Simulation summary

When a (100)-oriented surface of Ca2Ti2SnO8 in C2/m (film thickness 10.4 Å) is calculated with DFT (r2SCAN), the ionization potential (IP) is 3.9 eV.

When the (11-20) surface of Pb2SnSTe2 in P-3m1 (8.8 Å film) is calculated with DFT (r2SCAN), the ionization potential (IP) is 4.6 eV.

We ran hybrid DFT (HSE06) on the (010) surface of Cd4ZnS3Se2 in Cm (6.2 Å film) and found that its ionization potential (IP) is 6.3 eV.

When the (100) surface of Zn2CdTe3 in Cmc21 (13.1 Å film) is calculated with r2SCAN+rVV10, the ionization potential (IP) is 5.6 eV.

When a (010)-oriented surface of SrTaF7 in P21/m (film thickness 10.8 Å) is calculated with MS-PBEl, the ionization potential (IP) is 9.2 eV.

We ran BEEF-vdW on a film, in (100) orientation, of CaBi2F8 (ca. 8 Å thick, in the ordered crystal's own setting) and found that its ionization potential (IP) is 8.6 eV.

We ran N12 on a (100)-oriented surface of YAgS2 in P2/m (film thickness 19.4 Å) and found that its ionization potential (IP) is 4.8 eV.

We ran hybrid DFT (HSE06) on a (010)-oriented surface of SrCa4S5 in C2/m (film thickness 8.1 Å) and found that its ionization potential (IP) is 5.0 eV.

We ran r2SCAN+D4 on a (10-10)-oriented surface of wurtzite BP (film thickness 16.5 Å) and found that its ionization potential (IP) is 5.0 eV.

When a (10-10) film of CsBr (about 13 Å thick, with K for the outermost Cs) is calculated with DFT (PBEsol), the ionization potential (IP) is 5.4 eV.

When a (100)-oriented surface of CdSbSe2I in C2/m (film thickness 13.5 Å) is calculated with DFT (PBEsol), the ionization potential (IP) is 5.2 eV.

When a (110)-oriented surface of BiAsSe in Pnma (film thickness 7.0 Å) is calculated with DFT (PBEsol), the ionization potential (IP) is 4.6 eV.

When a (100)-oriented surface of Mg3Hf2TiN6 in C2/m (film thickness 6.6 Å) is calculated with hybrid DFT (HSE06), the ionization potential (IP) is 4.4 eV.

When the (11-20) surface of Pb2CdSnTe4 in R3m (4.5 Å film) is calculated with HISS, the ionization potential (IP) is 5.5 eV.

When a (100)-oriented surface of CsRb2MgBr5 in Immm (film thickness 7.9 Å) is calculated with DFT (PBEsol), the ionization potential (IP) is 5.1 eV.

When the (100) surface of Rb4OBr2 in I4/mmm (13.5 Å film) is calculated with DFT (r2SCAN), the ionization potential (IP) is 2.2 eV.